Computed values

| formula | symmetry | case | method | result |
|---|---|---|---|---|
| NbMo3Se8 | Pmm2 | neutral Se vacancy (site 3 of 4), 24-atom cell | vdW-DF2 | density of states within about 0.4 eV of the Fermi level 0.417 states/eV per atom |
| PdCuIn4 | I422 | - | revPBE | density of states within about 0.4 eV of the Fermi level 0.421 states/eV per atom |
| ZrMo3Te8 | Pm, No. 6 | iron substitutional on molybdenum (site 2 of 3), substituted fraction x = 1/6 | rVV10 | density of states within about 0.4 eV of the Fermi level 0.626 states/eV per atom; spin polarisation near the Fermi level -2.22 %; net spin moment of the cell 1.31 μB; largest spin moment on one atom 1.609 μB |
| LiMg | Amm2, No. 38 | neutral hydrogen at an interstitial site, -1.5% biaxial strain in the (10-10) plane, 32-atom supercell | PBE+D3(BJ) | density of states within about 0.4 eV of the Fermi level 0.421 states/eV per atom |